Sr₅VSb₄ (space group R3) by DFT-r2SCAN → volumetric mass density 4.85 g/cm3, signed distance to the hull of all other phases (positive above) 61 meV atom⁻¹, E_coh 3.45 eV/atom
Sc6Rh8Ir8Si7 (space group Fm-3m) by DFT-r2SCAN → volumetric mass density 10.90 g/cm3, E_coh 6.37 eV/atom, DOS(E_F) 0.484 per eV per atom
Sc₃PtZn₂ (space group P3̄m1) by DFT-r2SCAN → volumetric mass density 7.06 g/cm3, signed distance to the hull of all other phases (positive above) -4 meV atom⁻¹, E_coh 4.18 eV/atom, DOS(E_F) 0.64 per eV per atom
Fe₂Se₃ (space group Pmmn) by DFT-r2SCAN → volumetric mass density 4.61 g/cm3, E_coh 3.73 eV/atom
YInW2N6 (space group Pbca) by r2SCAN+rVV10 → volumetric mass density 7.67 g/cm3, signed distance to the hull of all other phases (positive above) 52 meV atom⁻¹, E_coh 6.02 eV/atom
PdZrO₃ (space group C2) by DFT-r2SCAN → volumetric mass density 6.76 g/cm3, signed distance to the hull of all other phases (positive above) 81 meV atom⁻¹, E_coh 6.06 eV/atom
Ta3Be16C10 (space group P4/mmm) by DFT-r2SCAN → volumetric mass density 6.04 g/cm3, signed distance to the hull of all other phases (positive above) 105 meV atom⁻¹, E_coh 5.80 eV/atom, DOS(E_F) 0.05 per eV per atom
ZrMnFe (space group Cmcm) by DFT-r2SCAN → volumetric mass density 7.31 g/cm3, signed distance to the hull of all other phases (positive above) 63 meV atom⁻¹, E_coh 4.65 eV/atom, DOS(E_F) 0.95 per eV per atom
NiIn3O6 (space group P-1) by r2SCAN+U → volumetric mass density 6.94 g/cm3, signed distance to the hull of all other phases (positive above) 47 meV atom⁻¹, DOS(E_F) 0.05 per eV per atom
Mg₇Zn₂Fe₂₁O₃₉N (space group P1) by DFT-r2SCAN → volumetric mass density 4.69 g/cm3, signed distance to the hull of all other phases (positive above) 62 meV atom⁻¹, E_coh 5.12 eV/atom
In₂SnO₅ (space group P1̄) by r2SCAN+rVV10 → volumetric mass density 7.23 g/cm3, signed distance to the hull of all other phases (positive above) 47 meV atom⁻¹, E_coh 4.75 eV/atom
V₃Te₂Se (space group Pmmn) by r2SCAN+rVV10 → volumetric mass density 5.59 g/cm3, signed distance to the hull of all other phases (positive above) 334 meV atom⁻¹, E_coh 4.19 eV/atom
Sr₂AuSb (space group Fm3̄m) by r2SCAN+rVV10 → volumetric mass density 6.82 g/cm3, signed distance to the hull of all other phases (positive above) 16 meV atom⁻¹, E_coh 3.68 eV/atom
Ca₂NiMoO₆ (space group R3) by r2SCAN+U → volumetric mass density 4.41 g/cm3, signed distance to the hull of all other phases (positive above) 131 meV atom⁻¹
CaTiP₂O₆ (space group P2₁) by r2SCAN+U → volumetric mass density 3.15 g/cm3, signed distance to the hull of all other phases (positive above) 98 meV atom⁻¹
TiO(SO₃) (space group P2₁/c) by r2SCAN+U+rVV10 → volumetric mass density 3.14 g/cm3, signed distance to the hull of all other phases (positive above) 104 meV atom⁻¹
MgGa2C2 (space group P-3m1) by DFT-r2SCAN → volumetric mass density 3.54 g/cm3, signed distance to the hull of all other phases (positive above) 185 meV atom⁻¹, E_coh 4.43 eV/atom, DOS(E_F) 0.18 per eV per atom
TiTa₂O₇ (space group Pnna), without spin polarization by r2SCAN+rVV10 → volumetric mass density 7.66 g/cm3, E_coh 7.32 eV/atom
InSbO₃ (space group Pnma) by r2SCAN+rVV10 → volumetric mass density 7.10 g/cm3, signed distance to the hull of all other phases (positive above) 107 meV atom⁻¹, E_coh 4.37 eV/atom
Fe₂PdSn (space group P2₁/m) by DFT-r2SCAN → volumetric mass density 8.84 g/cm3, signed distance to the hull of all other phases (positive above) 109 meV atom⁻¹, E_coh 4.31 eV/atom, DOS(E_F) 0.50 per eV per atom
Ca2MnAl3 (space group P63/mmc) by DFT-r2SCAN → volumetric mass density 2.84 g/cm3, signed distance to the hull of all other phases (positive above) -24 meV atom⁻¹, E_coh 3.35 eV/atom, DOS(E_F) 0.36 per eV per atom
NiTi₆N₇ (space group I4/mmm) by DFT-r2SCAN → volumetric mass density 5.60 g/cm3, signed distance to the hull of all other phases (positive above) 54 meV atom⁻¹, E_coh 6.39 eV/atom, DOS(E_F) 0.37 per eV per atom
Ba2MnF7 (space group Immm) by r2SCAN+U → volumetric mass density 4.33 g/cm3, signed distance to the hull of all other phases (positive above) 138 meV atom⁻¹
BaSi(PO₄)₂ (space group C2/m) by DFT-r2SCAN → volumetric mass density 3.93 g/cm3, signed distance to the hull of all other phases (positive above) -19 meV atom⁻¹, E_coh 5.85 eV/atom
SrSc₂IrO₆ (space group P1) by DFT-r2SCAN → volumetric mass density 6.40 g/cm3, signed distance to the hull of all other phases (positive above) 82 meV atom⁻¹, E_coh 6.19 eV/atom, DOS(E_F) 0.07 per eV per atom
MoPdAg₂ (space group C2/m) by DFT-r2SCAN → volumetric mass density 10.69 g/cm3, signed distance to the hull of all other phases (positive above) 45 meV atom⁻¹, E_coh 3.88 eV/atom, DOS(E_F) 0.41 per eV per atom
Re₄Os₅B (space group P6̄m2), without spin polarization by DFT-r2SCAN → volumetric mass density 20.97 g/cm3, E_coh 7.72 eV/atom, DOS(E_F) 0.536 per eV per atom
W₂Ga₅ (space group P4/mbm), without spin polarization by DFT-r2SCAN → volumetric mass density 10.68 g/cm3, E_coh 4.26 eV/atom, DOS(E_F) 0.402 per eV per atom
Hf8N5 (space group P-4m2) by DFT-r2SCAN → volumetric mass density 13.42 g/cm3, signed distance to the hull of all other phases (positive above) 76 meV atom⁻¹, E_coh 7.23 eV/atom, DOS(E_F) 0.43 per eV per atom
TmSc3O6 (space group Ibca) by DFT-r2SCAN → volumetric mass density 5.35 g/cm3, signed distance to the hull of all other phases (positive above) 15 meV atom⁻¹
Zn₂In₂NbN₅ (space group P2₁) by DFT-r2SCAN → volumetric mass density 6.34 g/cm3, signed distance to the hull of all other phases (positive above) 15 meV atom⁻¹, E_coh 4.21 eV/atom
Ag5HgIn2 (space group Amm2) by r2SCAN+rVV10 → volumetric mass density 10.80 g/cm3, signed distance to the hull of all other phases (positive above) 19 meV atom⁻¹, E_coh 2.77 eV/atom, DOS(E_F) 0.27 per eV per atom